Simulation summary

r²SCAN+rVV10 run on GeSe glass, reaction Ge-Se + NH3 → Ge-NH2 + H-Se of one molecule with one Ge-Se bond, Ge–Se site (2.51 Å, chosen for a low product energy), transition state: attacked Ge bonded to 3 Se, leaving Se to 2 Ge, angle 101° relative to the bond (remark: a learned potential made the glass; the attacked bond doesn't fully break) finished: Bader charge on the attacked Ge atom = 0.93 e, QTAIM charge of the leaving Se atom = -0.42 e, partial charge (Bader) on the molecule's N = -1.36 e, Bader charge on the transferred H atom = 0.09 e